{"formula": "Ru (ruthenium metal)", "sg": "P63/mmc, hexagonal", "case": "ordered substitutional alloy with Mo occupying 1/16 of the Ru sites, charge-neutral Ru15Mo cell with P-6m2 symmetry", "xc": "DFT-r2SCAN", "remark": "good to about 1 Å³", "volume change per Mo atom relative to the pure host [Å^3]": 1.9}